Computed values

* Te-doped 4H-SiC (P6₃mc, 0.781% of C sites substituted, 3.8×10²⁰ cm⁻³), periodic array of neutral dopants, site beside 4 Si (hexagonal), at the undoped r2SCAN lattice, site symmetry m, no spin-orbit coupling: DFT (r2SCAN) (remark: not checked against measurements; another form is close in energy, and other methods may prefer it) change in energy on doping of the lowest level arising from the conduction band edge splitting -0.806 eV, spectral weight (split conduction band edge, lowest level) 9 %, energy of the second-lowest split conduction-band-edge level in the doped crystal relative to the undoped edge -0.064 eV, spectral weight of the first excited sublevel of the split conduction band minimum (CBM) 18 %, doping-induced shift of the third-lowest sublevel of the split conduction band edge -0.015 eV, spectral weight of the third-lowest level into which the conduction band edge splits 63 %
* hexagonal gallium nitride, nearest-neighbor Ca_{Ga}–Ca_{Ga} pair, charge -1, spin 1/2, about Cs symmetry, nucleus: Ga with 4 N at 1.91 to 1.94 Å, 1.91 Å from the atom with the most spin, mean of 2 alike: PBEsol on HSE06 geometries (remark: the isotropic part lacks core polarization) isotropic hyperfine parameter a(⁶⁹Ga) -72.6 MHz, axial hyperfine coupling constant b of ⁶⁹Ga (with A∥ = a + 2b) -2.14 MHz
* diamond cubic Si (Fd-3m), Ga on Si's site next to interstitial Cr, net spin 4 μB at charge +1 and 5 μB at charge 0: DD-r²SCAN (remark: the carrier changes its orbital on the way; such barriers missed their lab check, and real ones can be far lower) Marcus barrier for valence-band hole capture by the 0 charge state 0.13 eV
* otherwise H-covered Si(110), reaction CH3* + H* → CH4(g) (recombinative desorption) at two top atoms that face each other across a trough (Si-CH3 and Ge-H), 1.25 nm² cell: rev-vdW-DF2//r²SCAN+rVV10 (remark: r2SCAN+rVV10 missed its lab check on barriers) forward barrier relative to the initial state of the path 2.37 eV, reverse energy barrier from the product state before desorption 0.77 eV
* non-crystalline In–Ga–Zn oxide with [In]:[Ga]:[Zn] = 5:1:6, mean spectrum of 56 random O atoms, defect-free, 1 eV broadening, energy scale calibrated to ZnO's measured peak: LAK with a full core hole on r²SCAN geometries (remark: not checked against measurements; a learned potential made the glass) σ_peak of the O K-edge absorption (single peak) 0.89 Mb
* 4H-SiC (P63mc), S on C's site next to interstitial N, in its lowest form at each charge: hybrid DFT (HSE06) (remark: not checked against measurements) CTL (+1/-1) referenced to the valence band edge, cell volume changed hydrostatically by -1.5% 2.895 eV, CTL (+1/-1) referenced to the valence band edge, cell volume changed hydrostatically by +1.5% 2.858 eV, (+1/-1) charge transition level above the VBM at +2% biaxial strain in the (001) plane 2.923 eV, Fermi level above E_V at which the stable charge state changes between +1 and -1, for the lowest-energy defect orientation at -1% strain under uniaxial stress along [100] 2.848 eV, Fermi level above E_V at which the stable charge state changes between +1 and -1, for the lowest-energy defect orientation at +1% strain under uniaxial stress along [100] 2.910 eV
* interfacial Al in the Ir(111)/N-TaN(0001) coincidence interface (N-terminated TaN, WC structure type), one solute atom per 1.02 nm², matched at 16:13 surface cells, rotated by 13.9°, TaN strained by 2.7% and 2.7%: DFT-PBEsol (remark: the same calculation in r2SCAN missed its lab check; an idealized interface, with no sites tried inside the TaN; the fracture surfaces are metastable) change in Griffith work of interfacial separation per solute atom (Rice-Wang, negative if embrittling), solute on the TaN fracture surface 0.60 eV
* bare monoclinic HfO2(-111), C atom (bonded to 3 H and N, and to Hf of the surface) of intact adsorbed ZrCp(NMe2)3, coverage 0.76 per nm²: HSE06 ΔSCF on r²SCAN+rVV10 geometries (remark: not checked against measurements) XPS chemical shift of C 1s relative to carbon bonded to 3 H and N in gaseous cyclopentadienyl tris(dimethylamino)zirconium 0.20 eV
* AlHI(ads) → AlI(ads) + H(ads) on Al-terminated Ni2Al3(10-11): RPBE//rev-vdW-DF2 activation barrier relative to the adsorbed reactant 0.35 eV
* Ir(100) surface reaction Ir(cod)* → Ir(cyclo[CH2CH2CHCHCH2CHCHCH])* + H*, cod: 1,5-cyclooctadiene: harmonic transition-state theory on RPBE//rev-vdW-DF2 log10 k_fwd (s⁻¹) at 200 °C 2.0, log10 k_fwd (s⁻¹) at 300 °C 3.9, log10 k_fwd (s⁻¹) at 400 °C 5.2, log10(k_rev/s⁻¹) at 300 °C, per site at unit coverages 3.6
* calcium interstitial in amorphous Ga2O3, Fermi level at mid-gap: DD-PBE0 on r²SCAN geometries (remark: not checked against measurements; a learned potential made the glass) energetically favored charge state 2 e
* CH3C(CH2)NH2 on the Al/Cu-terminated (101) facet of the θ phase of CuAl2: detailed balance with unit sticking on rev-vdW-DF2 (remark: this method missed its lab check on binding energies) lg(k_des/s⁻¹) at T = 200 °C 7.3, lg(k_des/s⁻¹) at T = 300 °C 8.9, lg(k_des/s⁻¹) at T = 400 °C 10.0
* HF attack on SiH(OH)2-H with Si–H cleavage in water, 3 further explicit waters, etchant at 1 mol/L, associative path: PBE0-D3(BJ)/SMD//B3LYP-D4 (remark: this method missed its lab check) Gibbs free energy of activation ΔG‡ at 25 °C for the greatest climb from the reactants or any previously reached minimum 59.8 kJ mol⁻¹, log10 of the pseudo-first-order Eyring rate constant per bond in s⁻¹ at 25 °C and 1 mol/L etchant 2.3
* rutile titanium dioxide, nearest-neighbor Ga_{Ti}–H_{i} pair, charge 0, atom: O with 1 H at 0.98 Å, 1 Ga at 2.03 Å and 2 Ti at 2.13 to 2.14 Å, 1.0 Å from the defect: PBEsol ΔSCF on r²SCAN geometries (remark: such values missed their lab check) change in oxygen 1s binding energy from its perfect-crystal value 1.63 eV
* amorphous ternary oxide containing indium and zinc in a mole ratio of 1 to 3, O atom (bonded to 1 In and 3 Zn at 1.96 to 2.23 Å), defect-free, quenched sample 7: r²SCAN with semicore states (remark: such values missed their lab check; a learned potential made the glass) ¹⁷O quadrupole coupling C_Q (eQV_zz/h) -2.20 MHz
* ruthenium (10-10) surface, bare before adsorption, with 6.5 × 10¹⁴ Br atoms/cm² adsorbed, removal of one surface atom as Ru(g), 0.92 nm² cell: rev-vdW-DF2//r²SCAN+rVV10 (remark: not checked against measurements; an upper bound; its electronic state is in doubt; r2SCAN+rVV10's magnetism here may be an artefact) E_removal (easiest site found, any ligands from the surface) 7.70 eV
* second transition state in the aqueous oxidation of the Ge-Si bond of GeH2-Si on an edge of a ten-atom cage cut from silicon and capped with H, as on a (100) face, with Si elsewhere (a cluster model of SiGe) by peracetic acid, 3 further explicit waters, etchant at 1 mol/L, multistep oxidation; at this point: Ge-O forms, Ge-Si breaks, O-O breaks and H transfer: ωB97M-V/SMD//B3LYP-D4 Ge–Si(leaving group) Wiberg bond index 0.74, net atomic charge of the germanium centre from intrinsic atomic orbitals 0.05 e, net atomic charge of the leaving Si from IAO population analysis 0.47 e, WBI(Ge–O, forming) 0.14
* RuAl (Pm-3m), randomly placed Ru atoms on Al sites, 11.8 per 100 lattice sites, or 24% of the Al sites, begun with parallel moments, atoms at rest, averaged over directions, two spin channels in parallel: LDA + Kubo-Greenwood on PBEsol geometries (remark: spin mixing could raise it) residual (zero-temperature) resistivity 131 μΩ-cm, ρ_res/c (c = defect concentration) 11 μΩ cm per % of sites
* F-43m SiGe containing 7.3×10²⁰ cm⁻³ of Mn_Si defects (3.12% of Si sites), ordered alloy, periodic array of neutral dopants, at the undoped r2SCAN lattice, no spin-orbit coupling: DFT (r2SCAN) (remark: not checked against measurements; its carriers are neither clearly free nor bound; the valence band edge is ill-defined) average energy of the lowest minority-spin Mn d-like level in the conduction band referenced to the VBM 1.59 eV, bottom of the lowest minority-spin Mn d level in the conduction band, above the valence band edge 1.13 eV, lowest minority-spin Mn d CB resonance, upper edge above E_v 2.27 eV, occupation of the lowest minority-spin Mn d level in the conduction band 0.0 %, share on Mn of the lowest minority-spin Mn d level in the conduction band 48 %
* gaseous Co(OAc)3⁻, quartet, anion of: tris(acetato)cobalt: ωB97X-D3(BJ) vibrational zero-point energy 4.174 eV
* pristine (100) face of MgO, ordered monolayer of the phosphonic acid C4H11O3P (R-PO(OH)2 → RPO3H* + H*, R = butyl, H* on a surface anion), 3.79 molecules per nm², 1 per cell: rev-vdW-DF2 total number of gauche linkages in the tails 0 per cell, mean count of surface attachment bonds 2 per molecule, average O–Mg bond length (molecule–surface) 2.05 Å
* non-crystalline In–Ga–Zn oxide with [In]:[Ga]:[Zn] = 1:2:1, O atom (bonded to 2 Ga and 1 Zn; 3.97 Å from the defect) at interstitial H (charge -1; as a hydroxyl; nearest metals Ga at 2.4 Å, Ga at 2.5 Å, In at 3.1 Å, Ga at 3.3 Å and Ga at 3.3 Å): DFT (r2SCAN) (remark: not checked against measurements; a learned potential made the glass; metals trap two of the electrons, and in HSE06 such forms are almost never as stable as charge +1; includes a lasting rearrangement of the glass; without the cell's charged background, about 0.2 eV higher per unit of positive charge; with the core hole its sign may differ) initial-state ΔBE(O 1s) vs. the O mean in the defect-free film -0.16 eV, initial-state O 1s core-level binding energy shift relative to the same atom in the defect-free structure -0.02 eV
* Fe (Im-3m), in shear on (112) along [11-1], other stresses relaxed: DFT-PBEsol length of the most stretched Fe–Fe bond at 17.5% shear strain 2.599 Å, length of the most stretched Fe–Fe bond at 21% shear strain 2.644 Å
* wz-ZnO with a cation-site Co concentration of 16.7%, stress-free, one quasi-random Zn40Co8O48 cell, lowest unconstrained path found for polarization reversal in 48 formula units: HSE06 on r²SCAN+rVV10 geometries (remark: a structure has almost no gap, so the k-mesh may be too coarse) calculated bandgap energy (at the transition state) 1.89 eV